formula & symmetry & case & method & remark & formation energy [eV] & experimental value \\
\hline
Cd$_2$Zn$_3$S$_4$Se & Cm, no. 8 & neutral missing Cd atom (site 2 of 2), 30-atom host supercell, chemical potentials taken from the elemental phases & vdW-DF & doubtful: it includes the strain energy of another functional's geometry & 3.19 & - \\
rock-salt InN & Fm-3m & neutral B interstitial, 32-atom cell, In-rich & GGA-PBE & - & 3.22 & - \\
WNbS$_2$Se$_2$ & P3m1, no. 156 & neutral missing Se atom (next to 3 Nb), 24-atom host supercell, chemical potentials taken from the elemental phases & PBE+D3(BJ) & - & 2.35 & - \\
LiInSnO$_4$ & Pmc2$_1$, no. 26 & neutral missing Li atom, 28-atom host supercell, chemical potentials taken from the elemental phases & GGA-PBEsol & doubtful: it includes the strain energy of another functional's geometry & 4.81 & - \\
MoSSe & P-6m2, no. 187 & neutral S-on-Mo antisite defect (next to 6 Se), 24-atom host supercell, chemical potentials taken from the elemental phases & r²SCAN+D3(BJ) & - & 5.51 & - \\
InScO$_3$ & R32, no. 155 & neutral In-on-Sc antisite defect, 40-atom host supercell, chemical potentials taken from the elemental phases & GGA-PBEsol & - & 4.87 & - \\
Au$_7$Cu & C2/m, no. 12 & neutral missing Au atom (site 3 of 4), supercell size: 24 atoms, chemical potential limit: Au-rich & GGA-PBE & - & 0.62 & - \\
Ge$_7$C & C2/m, no. 12 & neutral missing C atom, supercell size: 32 atoms, chemical potential limit: C-rich & r²SCAN+rVV10 & doubtful: it includes the strain energy of another functional's geometry & -0.56 & - \\
NaAlSi & Cmme & neutral Na vacancy, under -1% of biaxial strain in the (110) plane, 24-atom cell, from the pure elements & MACE-MPA-0 (machine-learned potential) & doubtful & 0.99 & - \\
W$_4$MoN$_5$ & P-6m2, no. 187 & neutral missing Mo atom, 40-atom host supercell, chemical potentials taken from the elemental phases & GGA-PBEsol & doubtful & -0.87 & - \\
Sc$_3$In$_2$AlN$_6$ & Cm, no. 8 & neutral missing N atom (next to 4 In and 2 Sc), 36-atom host supercell, chemical potentials taken from the elemental phases & GGA-PBEsol & - & 2.14 & - \\
Ga$_7$AlP$_8$ & P3m1, no. 156 & neutral Al-on-P antisite defect (site 1 of 8), 48-atom host supercell, chemical potentials taken from the elemental phases & MACE-MPA-0 (machine-learned potential) & - & 1.96 & - \\
BiSb3STe5 & Cm & neutral Te vacancy (site 3 of 5), 30-atom cell, from the pure elements & PET-OMat-S+D3(BJ) (machine-learned potential) & - & 1.32 & - \\
D0c Pt$_3$Al & - & neutral missing Al atom, supercell size: 32 atoms, chemical potential limit: Pt-rich & PET-OMat-S (machine-learned potential) & - & 0.69 & - \\
InGa$_2$AlSe$_6$ & R3, no. 146 & neutral Ga interstitial, 30-atom host supercell, chemical potentials taken from the elemental phases & PET-OMAD-S (machine-learned potential) & - & -0.42 & - \\
coesite (SiO$_2$) & - & neutral missing O atom (site 3 of 5), supercell size: 24 atoms, chemical potential limit: O-rich & GGA-PBE & - & 6.05 & - \\
GeSi$_4$ & Imma, no. 74 & neutral Si-on-Ge antisite defect, supercell size: 30 atoms, chemical potential limit: Ge-rich & PET-OMat-S (machine-learned potential) & - & -0.08 & - \\
YCu & Pm-3m & neutral Y vacancy, 32-atom cell, Y-rich & GGA-PBEsol & - & 2.37 & - \\
Cd5ZnSSe5 & Pm & neutral Cd vacancy (site 5 of 5), 24-atom cell, from the pure elements & PBE+D3(BJ) & doubtful: it includes the strain energy of another functional's geometry & 3.44 & - \\
Pb4S2SeTe & P-1 & neutral Se vacancy, 32-atom cell, from the pure elements & LDA & doubtful & 2.18 & - \\
BaTiO$_3$ & C222$_1$, no. 20 & neutral Ti interstitial, 30-atom host supercell, chemical potentials taken from the elemental phases & MACE-MPA-0 (machine-learned potential) & - & 2.87 & - \\
VMoSTe3 & P3m1 & neutral Te vacancy (site 1 of 3), 24-atom cell, from the pure elements & rVV10 & - & 1.16 & - \\
Cu$_2$GaAlO$_4$ & P-3m1, no. 164 & neutral missing Cu atom, 32-atom host supercell, chemical potentials taken from the elemental phases & MACE-MPA-0 (machine-learned potential) & - & 0.70 & - \\
LaCoSi & P4/nmm, no. 129 & neutral H in an interstitial position, 24-atom host supercell, chemical potentials taken from the elemental phases & r²SCAN & doubtful: it includes the strain energy of another functional's geometry & -0.48 & - \\
BiInSe$_3$ & - & neutral missing Se atom (next to 3 Bi and 3 In) in a sheet, 35-atom host supercell, chemical potentials taken from the elemental phases & GGA-PBEsol & - & 1.76 & - \\
AlB2-type TiB$_2$ & P6/mmm, no. 191 & neutral missing Ti atom, supercell size: 24 atoms, chemical potential limit: B-rich & GGA-PBE & - & 2.30 & - \\
γ-Ge$_3$N$_4$ & - & neutral Li in an interstitial position, supercell size: 28 atoms, chemical potential limit: N-rich & rSCAN & doubtful: it includes the strain energy of another functional's geometry & 2.82 & - \\
Hf$_3$ZrCN$_3$ & R3m, no. 160 & neutral missing N atom (site 1 of 3), 32-atom host supercell, chemical potentials taken from the elemental phases & PET-OMat-S (machine-learned potential) & - & 3.66 & - \\
BaScO$_2$I & Cmcm, no. 63 & neutral missing O atom, 30-atom host supercell, chemical potentials taken from the elemental phases & GGA-PBEsol & - & 6.18 & - \\
2H-AlP & - & neutral P-on-Al antisite defect, supercell size: 36 atoms, chemical potential limit: P-rich & r²SCAN & - & 1.93 & - \\
Si-I & - & neutral monovacancy, 32-atom host supercell, chemical potentials taken from the elemental phases & r²SCAN & doubtful: it includes the strain energy of another functional's geometry & 4.06 & Si (Fd-3m): vacancy formation energy = 3.6 eV (error 0.2 eV) \\
TaNb$_3$ & Fm-3m, no. 225 & neutral missing Ta atom, supercell size: 32 atoms, chemical potential limit: Ta-rich & PET-OMat-S (machine-learned potential) & - & 2.40 & - \\